{"formula": "trigonal F6HgRbSc", "sg": "P312, trigonal", "case": "+2.4% [11-20] uniaxial strain, lateral dimensions fixed", "xc": "DFT (r2SCAN)", "strain energy per atom [meV per atom]": 2.065, "uniaxial stress (tension positive) [GPa]": 1.433}
{"formula": "hexagonal NbPdS2", "sg": "P-6m2, hexagonal", "xc": "PET-OMat-S (machine-learned potential)", "remark": "without LO-TO splitting", "ω_max(Γ) [cm^-1]": 456}
{"formula": "tetragonal PdTa2", "sg": "P4/nmm, tetragonal", "xc": "PET-MAD-S 1.6 (machine-learned potential)", "lowest optical phonon frequency at Γ (imaginary shown as negative) [cm^-1]": 80.31}
{"formula": "trigonal Ca2Se3Sr", "sg": "P-3m1, trigonal", "xc": "OFR2", "electron effective mass [mₑ]": 0.39}
{"formula": "rhombohedral FeKLu2O6", "sg": "R-3, rhombohedral", "xc": "CHGNet 0.3.0+D3(BJ) (machine-learned potential)", "Hill shear modulus [GPa]": 33.31, "VRH-averaged elastic modulus E [GPa]": 87.40, "C11 [GPa]": 148.1, "C12 [GPa]": 68.62, "C13 [GPa]": 34.36, "C33 [GPa]": 132.7}
{"formula": "rhombohedral Be3CdS7Zn3", "sg": "R3m, rhombohedral", "xc": "DFT (r2SCAN)", "hole effective mass mh* harmonically averaged over directions [mₑ]": 0.798}
{"formula": "Mg5HgO6", "sg": "P-3m1", "xc": "DFT (PBEsol)", "electron effective mass [mₑ]": 0.48}
{"formula": "cubic O2Zn", "sg": "Pa-3, cubic", "case": "+3% biaxial strain parallel to (001)", "xc": "AM05", "strain energy per atom [meV per atom]": 12.45, "mean in-plane stress σ∥ (positive = tensile) [GPa]": 6.104}
{"formula": "rhombohedral CCa2N2O", "sg": "R-3m, rhombohedral", "xc": "hybrid DFT (HSE06)", "calculated minimum direct band gap [eV]": 5.410}
{"formula": "orthorhombic Pd3Pt5", "sg": "Amm2, orthorhombic", "xc": "DFT (PBEsol)", "density ρ [g/cm³]": 18.04, "mean nearest-neighbor separation [Å]": 2.720, "a-axis lattice constant [Å]": 4.623, "lattice constant b [Å]": 5.458, "lattice parameter c [Å]": 9.448, "average bond length from Pd to its 12 closest atoms [Å]": 2.764}
{"formula": "hexagonal As4Ca3P2Sr3", "sg": "P-62m, hexagonal", "xc": "hybrid DFT (HSE06)", "hole effective mass mh* harmonically averaged over directions [mₑ]": 0.509, "E_mix (ref. Ca3As2P and Sr3As2P, both P-62m) [meV per atom]": 10.57}
{"formula": "trigonal C6Mo3TiV2", "sg": "P3m1, trigonal", "xc": "DFT (r2SCAN)", "V/N [Å³ per atom]": 9.8}
{"formula": "MoTiSi3C5", "sg": "P3m1", "xc": "PET-OMat-S (machine-learned potential)", "V/N [Å³ per atom]": 11.5}
{"formula": "rhombohedral GeP", "sg": "R3m, rhombohedral", "xc": "r2SCAN+rVV10", "density of states within about 0.2 eV of the Fermi energy [states/eV per atom]": 0.020}
{"formula": "monoclinic GaSb3SeTe5", "sg": "Pm, monoclinic", "xc": "HSE06+D3(BJ)", "V/N [Å³ per atom]": 28.4}
{"formula": "In4As2PSb", "sg": "I-4", "case": "+1% biaxial strain in the (001) plane", "xc": "sX-LDA", "calculated band gap [eV]": 0.20}
{"formula": "trigonal S4Te2Zr3", "sg": "P3m1, trigonal", "case": "-2% biaxial strain parallel to (0001)", "xc": "DFT-LDA", "density of states within about 0.2 eV of the Fermi energy [states/eV per atom]": 0.284}
{"formula": "trigonal C2Sc3", "sg": "P-3m1, trigonal", "xc": "PET-OMat-S (machine-learned potential)", "V/N [Å³ per atom]": 16.3}
{"formula": "Cd2Hg2ZnSe5", "sg": "Cm", "case": "+1.5% biaxial strain in the (001) plane", "xc": "hybrid DFT (HSE06)", "calculated minimum direct band gap [eV]": 0.821, "strain energy per atom [meV per atom]": 2.487, "mean in-plane stress σ∥ (positive = tensile) [GPa]": 0.948}
{"formula": "Sc2GeO5", "sg": "Cmc21", "case": "on the lattice of Sc2SiO5", "xc": "hybrid DFT (HSE06)", "calculated minimum direct band gap [eV]": 5.512}
{"formula": "ScCoFeGe2", "sg": "I-4m2", "case": "-2.25% biaxial strain in the (001) plane", "xc": "MACE-MPA-0 (machine-learned potential)", "lowest optical phonon frequency at Γ (imaginary shown as negative) [cm^-1]": 104.2}
{"formula": "tetragonal GeMoO4", "sg": "I41md, tetragonal", "xc": "hybrid DFT (HSE06)", "V/N [Å³ per atom]": 10.3}
{"formula": "trigonal Al3As2InN2", "sg": "P3m1, trigonal", "case": "(11-20) biaxial strain, ε∥ = +1%, ε⊥ = 0", "xc": "AM05", "density of states within about 0.2 eV of the Fermi energy [states/eV per atom]": 0.088}
{"formula": "trigonal GeLaO6Ta", "sg": "P-31c, trigonal", "xc": "DFT (PBEsol)", "C33 [GPa]": 176.4, "C44 [GPa]": 55.85, "ν_VRH": 0.331, "vL (polycrystal) [km s⁻¹]": 5.742, "polycrystalline shear wave velocity [km s⁻¹]": 2.885, "θD from the mean sound velocity [K]": 408.3}
{"formula": "Co2PtNiAlSi", "sg": "I212121", "xc": "DFT (r2SCAN)", "formation energy [eV/atom]": -0.17}
{"formula": "tetragonal Mg3O4Sn", "sg": "P-4m2, tetragonal", "xc": "DFT (r2SCAN)", "V/N [Å³ per atom]": 13.5}
{"formula": "KTlO2", "sg": "R-3m", "xc": "DFT (r2SCAN)", "calculated minimum direct band gap [eV]": 1.418}
{"formula": "YTiN2", "sg": "R-3m", "xc": "r2SCAN+SOC", "formation energy [eV/atom]": -1.85}
{"formula": "cubic CuNi4Ti", "sg": "F-43m, cubic", "xc": "DFT-LDA", "V/N [Å³ per atom]": 11.1}
{"formula": "tetragonal InZn2Zr", "sg": "P4/mmm, tetragonal", "xc": "DFT (r2SCAN)", "density of states within about 0.2 eV of the Fermi energy [states/eV per atom]": 0.326, "free-carrier plasma energy averaged over all directions [eV]": 4.727, "basal-plane Drude plasma energy ħω_p [eV]": 4.594, "Drude ħω_p (c-axis component) [eV]": 4.981, "(ρλ)_avg over directions [10⁻¹⁶ Ω m²]": 16.78, "basal-plane ρλ [10⁻¹⁶ Ω m²]": 18.54}
{"formula": "Y2Ni4Si2AsP", "sg": "Amm2", "xc": "DFT (PBEsol)", "density of states within about 0.4 eV of the Fermi energy [states/eV per atom]": 0.499, "Hill shear modulus [GPa]": 78.95, "VRH-averaged elastic modulus E [GPa]": 201.4, "ω_max(Γ) of the simulation cell [cm^-1]": 407.9, "E_mix (ref. YNi2SiP and YNi2SiAs, both I4mm) [meV per atom]": 0.366, "ν_VRH": 0.276}
{"formula": "wurtzite InSb", "sg": "P63mc", "case": "-4.5% biaxial strain in the (0001) plane", "xc": "DFT (r2SCAN)", "calculated band gap [eV]": 0.00, "experiment": "unstrained InSb (cubic, F-43m): band gap = 0.18 eV (300 K)"}